{"formula": "HgCdAsI2", "sg": "P2_1/c, No. 14", "xc": "r2SCAN+rVV10", "calculated density [g/cm3]": 6.86, "energy relative to competing phases [meV atom⁻¹]": 63, "cohesive energy [eV atom⁻¹]": 1.97}